{"formula": "SrYPd2", "sg": "P4/mmm", "xc": "r²SCAN+rVV10", "bulk modulus [GPa]": 64}
{"formula": "Sr2CuAl7", "sg": "P-4m2", "xc": "r2SCAN", "bulk modulus [GPa]": 61}
{"formula": "Cu5Au4Al", "sg": "P-1", "xc": "r²SCAN+rVV10", "bulk modulus [GPa]": 163}
{"formula": "Li3BiBr6", "sg": "C2", "xc": "r²SCAN+rVV10", "bulk modulus [GPa]": 19}
{"formula": "NbSe", "sg": "P63/mmc", "xc": "r²SCAN+rVV10", "bulk modulus [GPa]": 161}
{"formula": "Mn14FeCo", "sg": "P4/mmm", "xc": "r2SCAN", "bulk modulus [GPa]": 72}
{"formula": "PtAu2Sn4", "sg": "R-3m", "xc": "r²SCAN+rVV10", "bulk modulus [GPa]": 95}
{"formula": "Sc16MnAl47", "sg": "I4/mmm", "xc": "PBEsol", "bulk modulus [GPa]": 91}
{"formula": "4H-SnS2", "sg": "P63mc", "lab value": "SnS2 (P-3m1): bulk modulus 27.9 GPa", "xc": "r2SCAN", "bulk modulus [GPa]": 25}
{"formula": "HfCuSi2", "sg": "P4/nmm", "xc": "r2SCAN", "bulk modulus [GPa]": 143}
{"formula": "ZnTiN2", "sg": "Pna21", "xc": "r²SCAN+rVV10", "bulk modulus [GPa]": 174}
{"formula": "ZrCu7Al5", "sg": "Imm2", "xc": "r2SCAN", "bulk modulus [GPa]": 141}
{"formula": "La2NiO4", "sg": "P42/ncm", "xc": "r2SCAN", "bulk modulus [GPa]": 136}
{"formula": "GdCu9In2", "sg": "P4/mbm", "xc": "r2SCAN", "bulk modulus [GPa]": 124}
{"formula": "Pb2ZrS4", "sg": "Pbam", "xc": "r²SCAN+rVV10", "bulk modulus [GPa]": 44}
{"formula": "Fe8Ga", "sg": "R-3", "xc": "r2SCAN", "bulk modulus [GPa]": 166}